DFT results

When a lead dopant on a tin site (Pb_Sn) (site 4 of 5) in Sn5Ge4Si [No. 5] (substituted fraction x = 1/15) is calculated with BEEF-vdW, the density of states within about 0.4 eV of the Fermi level is 0.105 states/eV per atom. We ran hybrid DFT (HSE06) on a silicon dopant on an aluminum site (Si_Al) in AlCa2O4 [No. 139] (substituted fraction x = 1/5) and found that its density of states within about 0.4 eV of the Fermi level is 0.522 states/eV per atom.